First-principles data

Compound  Symmetry  Theory  Remark  Formation energy per atom [eV atom⁻¹]
orthorhombic copper cadmium germanium selenide  -  DFT-LDA  doubtful: it includes the strain energy of another functional's geometry  -0.20
Ag$_4$Cd$_2$SSeSi$_2$Te$_6$  P1  r2SCAN meta-GGA  -  -0.28